Mo/Ru(2 ML)/Cu(111) (single adatom, pseudomorphic film) by RPBE (remark: the same calculation in r2SCAN+rVV10 missed its lab check on metal adatoms; the adatom is partly embedded, or the surface buckles under it; probably depends on the cell's size; the added element's arrangement is assumed) → adsorption energy from the free atom (negative if bound) -4.773 eV
single tantalum atom on the (0001) face of ruthenium by RPBE (remark: the same calculation in r2SCAN+rVV10 missed its lab check on metal adatoms) → adsorption energy from the free atom (negative if bound) -7.211 eV